Crystal; Space group; System; Theory; Remark; Result; experimental value
HfTiGe2Te8; Cm; neutral vacancy on the Ge sublattice (next to 3 Te and 1 Ti), 36-atom cell; r2SCAN+rVV10; doubtful: the moment doesn't fit the electron count, so bands are partly filled on this k-mesh; "net spin magnetic moment per cell 1.348 μB; largest on-site spin moment 0.281 μB"; -
Zn2SeTe; P3m1; (11-20) slab, 4.2 Å film; PBE; -; theoretical bandgap 2.6 eV; bulk ZnSe0.5Te0.5 (alloy, F-43m): band gap = 2.12 eV
InGa2Al3P6; Cm; -; PBE; -; formation energy from the elements -0.5 eV per atom; -
Sn2Si3CGe4; Imm2; (010) surface, 7.9 Å film; PET-OMat-S (machine-learned potential); -; surface energy 0.8 J/m^2; -
ScIn3Al2N6; P3m1; neutral N vacancy (site 6 of 6), 36-atom cell, from the pure elements; MACE-MPA-0+D3(BJ) (machine-learned potential); -; formation energy E_f 0.7 eV; -
TaMo2CuAl7; Cm; neutral vacancy on the Mo sublattice (next to 9 Al and 3 Cu), 33-atom cell; PW91; -; near-Fermi-level density of states (DOS, window half-width ≈ 0.4 eV) 0.423 states/eV per atom; -
bismuth arsenide (BiAs); R3m; neutral interstitial B atom, 32-atom cell, As-rich; LAK; doubtful: it includes the strain energy of another functional's geometry; formation energy E_f 3.2 eV; -
Ga5AlN4As2; P3m1; -; PBEsol; -; theoretical highest occupied to lowest unoccupied eigenvalue gap 0.000 eV; -
HfTiN2; P4/mmm; P substituting for N (next to 2 Hf and 4 Ti), 25% P; PBE; -; near-Fermi-level density of states (DOS, window half-width ≈ 0.4 eV) 0.502 states/eV per atom; -
Zn2C; P42/mnm; (001) surface, 8.2 Å film; r2SCAN+D4; -; near-Fermi-level density of states (DOS, window half-width ≈ 0.2 eV) 0.205 states/eV per atom; -
ilmenite nickel titanium oxide; R-3; -; PBEsol; -; largest on-site spin moment 1.485 μB; ordered moment = 2.25 μB (ilmenite, for Ni)
tungsten disulphide (WS2); Cm; -; HSE06@PBE; -; theoretical bandgap 1.4 eV; WS2 (P63/mmc): band gap = 1.32 eV (indirect, bulk)
RuNi; -; (101) surface slab, about 8 Å thick ({111} on the underlying cubic axes), with Al for the outermost Ni; PBE; -; "average nearest-neighbor distance 2.553 Å; thickness d from the bottommost to the topmost atom 6.558 Å; minimum distance d_min from a substitution site to any atom in the rest of the slab 2.559 Å"; -
GeSi3; P3m1; neutral Ge-on-Si antisite (next to 1 Ge and 3 Si), under -1.5% of biaxial strain in the (0001) plane, 36-atom cell; HSE06; -; "theoretical max. energy gap near EF 0.976 eV; theoretical highest occupied to lowest unoccupied eigenvalue gap 0.976 eV"; -
Li5TlIn; R3m; (11-20) slab, 11.4 Å film; PET-OMat-S (machine-learned potential); -; surface energy 0.6 J/m^2; -
Si3Ge3N8; Pm; Al on the Ge site (site 3 of 3), 16.7% Al; PBEsol; -; "unit-cell parameter a 7.819 Å; unit-cell parameter b 2.988 Å; unit-cell edge length c 7.857 Å; mean distance between the dopant and its 4 nearest neighbours 1.837 Å; relative variation of the volume per atom 0.267 %"; -
K4Na2Al2AsP3; Cm; -; PBE; -; average electron effective mass 0.19 m₀; -
NiRhCuAl; Pmm2; -; PBEsol; -; average volume per atom 12 Å³ per atom; -
TiW2SnS8; C2/m; -; PBE; -; formation energy from the elements -0.7 eV per atom; -
Hf4CN; Cmmm; (100) slab, 11.4 Å film; PBE; -; surface energy 2.4 J/m^2; -
ZrNbCN; R3m; (11-20) surface, 8.0 Å film; r2SCAN; doubtful; near-Fermi-level density of states (DOS, window half-width ≈ 0.2 eV) 0.359 states/eV per atom; -
dhcp Co; P63/mmc; (0001) surface, 6.0 Å film; PBE; -; "near-Fermi-level density of states (DOS, window half-width ≈ 0.2 eV) 1.138 states/eV per atom; electron spin polarization in an energy window around EF -72.88 %; largest on-site spin moment 1.710 μB"; -
CaHCl; P63/mmc; (11-20) surface, 5.8 Å film; HSE06@PBE; -; theoretical Eg (direct) 4.195 eV; -
MoRu2Ir2Al4; P3m1; neutral Al vacancy (next to 6 Al and 4 Ir), 36-atom cell; r2SCAN; doubtful: a label or description may not fit the structure that was computed; average outward displacement of the defect's nearest neighbors -0.214 Å; -
CaMgGe4O10; P1; -; r2SCAN; -; average volume per atom 11 Å³ per atom; -
In2GaP2As; Cm; -; HSE06@PBE; -; theoretical bandgap 0.9 eV; -
CdAs2O6; P-31m; (11-20) surface, 9.8 Å film; HSE06@PBE; -; ionization energy 8.9 eV; -
cubic spinel SiGe2N4; -; -; PBE+D2; -; theoretical bandgap 1.8 eV; -
Ge5Si; P6_3mc; neutral vacancy on the Ge sublattice (site 1 of 5), 36-atom cell, Ge-rich; MACE-MPA-0 (machine-learned potential); -; formation energy E_f 2.1 eV; -
SrBiTe2F; -; 2D sheet; LDA; doubtful: the k-mesh, or the interpolation on it, may be too coarse; ionization energy 5.3 eV; -
Mg2AsI; R3m; neutral Mg vacancy (4-fold site), 28-atom cell, from the pure elements; MACE-MPA-0 (machine-learned potential); -; formation energy E_f 0.7 eV; -
delafossite copper indium oxide; -; (10-10) slab, 3.9 Å film; PBE; -; "average nearest-neighbor distance 1.876 Å; extent of the slab's atomic coordinates along the surface normal 2.873 Å; closest atom–atom distance 1.735 Å"; -